Computed values

neutral Rb atom interacting with a neutral Zr atom in vacuum, ΔE = E$_{pair}$ − ΣE_atom, lowest electronic state identified by scalar-relativistic r2SCAN (remark: not checked against measurements) => interatomic potential energy U(r) at r = 0.3 Å 9298.7 eV, interatomic potential energy U(r) at r = 0.35 Å 6200.3 eV, interatomic potential energy U(r) at r = 0.4 Å 4336.9 eV, interatomic potential energy U(r) at r = 0.45 Å 3171.5 eV, interatomic potential energy U(r) at r = 0.5 Å 2284.9 eV, interatomic potential energy U(r) at r = 0.6 Å 1235.5 eV
wurtzite GaN with Be on 16.7% of the cation sites and Ti on 16.7% of the cation sites, stress-free, one quasi-random Ga32Be8Ti8N48 cell by PBEsol (remark: not checked against measurements) => c-axis longitudinal acoustic velocity with piezoelectric stiffening 7.62 km/s
one Hf atom on free-standing monolayer 1H-MoS2 with a 21.8° tilt boundary of pentagons and heptagons, with Mo-Mo bonds, where it lands by r2SCAN+rVV10 (remark: this method missed its lab check) => distance of the atom from the monolayer mid-plane 1.92 Å
adlayer of EtCp on Ni-terminated δ-Ni2Si(100) (axes b < a < c), 1.57 nm² surface supercell by optB88-vdW//rev-vdW-DF2 (remark: not checked against measurements) => ΔE$_{f}$ per adsorbate at 0.6 nm^-2 vs. CH$_{4}$(g) and H$_{2}$(g), mean 5.40 eV, ΔE$_{f}$ per adsorbate at 1.3 nm^-2 vs. CH$_{4}$(g) and H$_{2}$(g), mean 5.43 eV, ΔE$_{f}$ per adsorbate at 1.9 nm^-2 vs. CH$_{4}$(g) and H$_{2}$(g), mean 5.49 eV, ΔE$_{f}$ per adsorbate at 2.5 nm^-2 vs. CH$_{4}$(g) and H$_{2}$(g), mean 5.65 eV, ΔE$_{f}$ per adsorbate at 3.8 nm^-2 vs. CH$_{4}$(g) and H$_{2}$(g), mean 6.32 eV
gas-phase reaction SiCl(NMe2)3 → Si(NMe2)3 + Cl by CCSD(T)//PBE0-D3(BJ) => bond dissociation enthalpy (BDE) at 298 K 492.7 kJ mol⁻¹
reaction of [Hf(OH)$_{2}$(H$_{2}$O)$_{6}$]²⁺ with C$_{2}$H$_{5}$NO$_{2}$ in water to give [Hf(C$_{2}$H$_{5}$NO$_{2}$)(OH)$_{2}$(H$_{2}$O)$_{3}$]²⁺ and 3 H$_{2}$O, ligand, in any protonation state: glycinate by LC-ωPBE-D3(BJ)/SMD//B3LYP-D4 with no outer waters (remark: not checked against measurements, and ωB97M-V/SMD's mean absolute error on binding constants is 8.1 log units) => logarithm of the equilibrium constant (log_10 K) at 25 °C 9.9
Si$_{2}$H$_{6}$ adsorbed on Si(111)-(1×1)-H with monolayer H termination of the top Si atoms, molecularly adsorbed at 0.87 per nm² by HSE06-D3//r2SCAN+rVV10 (remark: not checked against measurements) => adsorbate binding energy E$_{b}$ (more negative = stronger binding) -0.33 eV
amorphous InGaZnO$_{4}$ (a-InGaZnO$_{4}$), O atom (bonded to 2 In and 1 Ga at 1.82 to 2.15 Å), defect-free, melt-quenched sample 4 by LAK on r2SCAN geometries (remark: such values missed their lab check; a learned potential made the glass) => ¹⁷O quadrupolar coupling constant C_Q 4.63 MHz
Al$_{7}$BN$_{8}$ [Cm], aluminum-site titanium, chemically ordered alloy, 4b site, 4 N neighbors, mean bond length 1.90 Å by G0W0 from r2SCAN + r2SCAN relaxation energies (remark: less sure for a partly filled d or f shell; the host's gap may be too narrow; not converged with the cell's size; not checked against measurements) => (+1/0) CTL above the VBM 3.63 eV, (0/−1) CTL above the VBM 4.67 eV
neutral Rh atom interacting with a neutral Sb atom in vacuum, ΔE = E$_{pair}$ − ΣE_atom, lowest electronic state identified by scalar-relativistic PBE0 (remark: not checked against measurements) => interatomic potential energy U(r) at r = 0.8 Å 635.5 eV, interatomic potential energy U(r) at r = 0.9 Å 399.3 eV, interatomic potential energy U(r) at r = 1 Å 257.3 eV, interatomic potential energy U(r) at r = 1.1 Å 167.5 eV, interatomic potential energy U(r) at r = 1.2 Å 108.3 eV, interatomic potential energy U(r) at r = 1.3 Å 69.25 eV
wz-Al$_{0.67}$Sc$_{0.33}$N with a cation-site Ga concentration of 16.7%, biaxially strained (+2%) (0001) film, single Al$_{24}$Sc$_{16}$Ga$_{8}$N$_{48}$ SQS, coherent polarization reversal through the layered hexagonal phase by r2SCAN+rVV10 (remark: not checked against measurements) => polarisation switching barrier 152.8 meV per formula unit, energy of the polarization-reversed state with respect to the starting state, for a fixed dopant arrangement 2.7 meV per formula unit
amorphous Al2O3 with 7.2 F per nm², reaction Al(HCOO)2* + F* + HCOOH(g) → Al(HCOO)3* + HF(g) at a top Al atom (originally bonded to 2 O and 2 F), 1.11 nm² cell by r2SCAN+rVV10 (remark: not checked against measurements; a state may be metastable; one patch of a glass that a learned potential made; the surface is metastable, as it has a lower form) => reaction energy of the ligand's uptake -0.22 eV
β-gallium sesquioxide [C2/m], chromium interstitial by DD-RSH-CAM (remark: a lower state may be missing; a further charge may be stable; this method missed its lab check) => lowest charge state that is stable 0.00 e
initially bare Ge(100), with buckled dimers (p(2×2)), after adsorbing 15.6 F per nm², removal of one surface atom as GeF4(g), 1.28 nm² cell by r2SCAN+rVV10 (remark: not checked against measurements; a rebuilt layer, which a real surface needn't reach; an upper bound) => energy cost of removal at the easiest site found, with any ligands abstracted from the surface 1.67 eV
O-precovered Ru(0001) (0.25 ML, hcp sites, 2×2), intact adsorbed BCl3, adsorbate coverage of 0.99 per nm² by r2SCAN on r2SCAN+rVV10 geometries (remark: at best metastable, as a reacted form is lower) => work function of the adsorbate-covered surface 5.40 eV
asymmetric Σ3 (11$\bar{1}$)/($\bar{1}$$\bar{1}$5) [1$\bar{1}$0] tilt boundary in diamond-cubic carbon by r2SCAN (remark: not checked against measurements; a lower structure may exist; the boundary was relaxed in a higher electronic state) => Griffith work of fracture to the crystal's plain, relaxed surfaces 8.85 J/m2